HSE06 on r2SCAN geometries run on a-InGaO (In:Ga = 1:2), O atom (bonded to 3 In and 1 Ga at 1.98 to 2.24 Å), melt-quench model no. 6, without defects (remark: such values missed their lab check; a learned potential made the glass) finished: quadrupole coupling C_Q of ¹⁷O = 3.57 MHz
DD-PBE0 on r2SCAN geometries run on Co atom inserted into amorphous Al2SiO5, charge -1, Fermi level at the gap centre, ⟨lowest-energy site⟩ averaged over the simulation cells (remark: not checked against measurements; a learned potential made the glass) finished: solution energy (against a free Co atom) = 0.81 eV
HSE06 run on α-alumina in R-3c, rhombohedral, substitutional nickel impurity at the aluminum site, charge -1, spin 1, about C3 symmetry, nucleus: Al with 6 O at 1.81 to 1.99 Å, 3.21 Å from the atom with the most spin, mean of 3 alike finished: quadrupole coupling eQVzz/h of ²⁷Al = -3.85 MHz, field-gradient asymmetry η = 0.70, net spin on the atom (in its Voronoi cell) = 0.001 electrons
RPBE//r2SCAN+rVV10 run on bare GaP(110), etch step *GaF2 + HF(g) → *GaF2-F + H (on 1 P), where F is shared with Ga (HF splitting its H-F bond; once the site has reacted with 2 HF), 1.25 nm² cell (remark: not checked against measurements; a barrierless path may exist) finished: activation barrier (from an intermediate) = 0.64 eV, transition-state energy (relative to the separated reactants) = -0.32 eV, reverse barrier (from an intermediate) = 0.63 eV
transition-state theory with Eckart tunneling on PBE0-D3(BJ)//ωB97X-D3(BJ) run on gas-phase oxidative addition NbCp(CO)3 + CH3OH → NbH(CH3O)Cp(CO)3 (remark: the same calculation in ωB97M-V missed its lab check on rates; may be far slower at low pressure) finished: log10 of the rate constant in cm³ molecule⁻¹ s⁻¹ (100 °C, high-pressure limit) = -19.3, log10 of the rate constant in cm³ molecule⁻¹ s⁻¹ (200 °C, high-pressure limit) = -18.4, log10 of the rate constant in cm³ molecule⁻¹ s⁻¹ (300 °C, high-pressure limit) = -17.7, log10 of the rate constant in cm³ molecule⁻¹ s⁻¹ (400 °C, high-pressure limit) = -17.2
r2SCAN+rVV10 on rev-vdW-DF2 geometries run on clean Pt(111), ordered monolayer of the phosphonic acid C12H27O3P (R-PO(OH)2 → RPO3* + H2, R = dodecyl), molecular coverage 4.28 nm⁻², 2 per periodic cell (remark: not checked against measurements) finished: reaction energy per molecule (from the uncoated surface and the gas, negative if favourable) = -1.01 eV, work function of the uncoated surface = 5.84 eV
PBEsol on r2SCAN geometries run on Nb4N3 in I4/mmm, Hf on Nb's site, the lowest of the inequivalent sites, rich limits set by the pure elements or spontaneous vacancies, ignoring other compounds (remark: not checked against measurements) finished: solution energy (Nb-rich, Hf from bulk Hf) = -1.04 eV, solution energy (N-rich, Hf from bulk Hf) = -3.07 eV
rev-vdW-DF2 on r2SCAN+rVV10 geometries run on one Co atom on free-standing monolayer 1H-MoSe2 with two neighbouring empty Se columns (remark: not checked against measurements; the path didn't fully converge; assumes that the spin changes freely; leaving the opening costs more) finished: barrier to pass through the sheet from where it lands = 0.99 eV, barrier to pass through the sheet from its deepest site = 1.22 eV
LC-ωPBE-D3(BJ)/SMD//B3LYP-D4 run on cleavage of the Al–O bond by HF in water for the AlCl2(H2O)-OAl(OH)2(H2O) cluster model of Al2O3, with 3 extra explicit water molecules and 1 M etchant, route where the new group first attaches to the metal (remark: this method missed its lab check; includes the metal's uptake of water; the metal may hold too few waters; forms with a further bridge, which can be much lower, were left out) finished: Gibbs energy of the reactant complex relative to the separated reactants (25 °C) = -38.2 kJ/mol, Gibbs energy of the first transition state relative to the separated reactants (Al-F forms, 25 °C) = 2.6 kJ/mol, Gibbs energy of the intermediate relative to the separated reactants (with the bond whole and a new group other than water on the metal, 25 °C) = -48.2 kJ/mol, Gibbs energy of the second transition state relative to the separated reactants (Al-O breaks, 25 °C) = -12.2 kJ/mol, Gibbs energy of the product complex relative to the separated reactants (25 °C) = -37.0 kJ/mol
r2SCAN run on germanium (Ge) in Fd-3m, cubic, ordered substitutional alloy with C occupying 1/16 of the Ge sites, F-43m Ge15C simulation cell, zero net charge finished: mean lattice constant a (of the host's cell) = 5.555 Å
rev-vdW-DF2 run on the reaction SiH2CH3* → SiHCH3* + H* on Si/Ti-terminated Ti5Si3(0001) (remark: this method missed its lab check; the program warned about an electronic state) finished: activation barrier from the adsorbed reactant = 0.66 eV
DD-PBE0 on HSE06 geometries run on zinc-blende SiGe, manganese in an interstitial position, an ordered alloy, charge +1, spin 2, about C3v symmetry, nucleus: Mn with 4 Si at 2.40 to 2.52 Å and 6 Ge at 2.81 to 2.83 Å, part of the defect and with the most spin finished: net spin on the atom (in its Voronoi cell) = 3.515 electrons
HSE06 run on rutile titanium dioxide, molybdenum in an interstitial position (remark: a lower state may be missing; less sure for a partly filled d or f shell; a charge may not be stable; the host's gap is unsure; this method missed its lab check) finished: transition level above valence band (+3/+2) = 2.80 eV, transition level below conduction band (+3/+2) = 0.62 eV, transition level above valence band (+2/+1) = 2.98 eV, transition level below conduction band (+2/+1) = 0.44 eV, transition level above valence band (+1/0) = 3.07 eV, transition level below conduction band (+1/0) = 0.35 eV
rev-vdW-DF2 run on reaction Al(CH3)* + H* → Al* + CH4* on Al/Cu-terminated η2-CuAl(001) (axes b < c < a) (remark: this method puts whole depositions too far uphill) finished: reaction energy (each species adsorbed separately) = -0.07 eV
RPBE on rescaled r2SCAN geometries run on dinickel silicide (Ni2Si) in Pnma, orthorhombic, one He atom captured by the Ni monovacancy, minimum-energy site among the crystallographically distinct Ni positions (remark: not checked against measurements; includes the vacancy's move to another kind of site) finished: log10 of the vacancies per host atom needed to trap half of the He (100 °C) = -38.2, log10 of the vacancies per host atom needed to trap half of the He (400 °C) = -21.4, log10 of the vacancies per host atom needed to trap half of the He (800 °C) = -13.7
B3LYP-D4/C-PCM with no outer waters run on [Zr(C10H14N2O8)(H2O)2]²⁺ in aqueous solution, dodecahedral, singlet, ligand bound by 2 amine N and 4 carboxyl O, protonated at carboxyl O ×2; ligand, in any protonation state: ethylenediaminetetraacetate finished: shortest bond length from Zr to the ligand's carboxyl O = 2.074 Å, longest bond length from Zr to the ligand's carboxyl O = 2.250 Å, shortest bond length from Zr to the ligand's amine N = 2.471 Å, longest bond length from Zr to the ligand's amine N = 2.486 Å, shortest bond length from Zr to water = 2.262 Å, longest bond length from Zr to water = 2.296 Å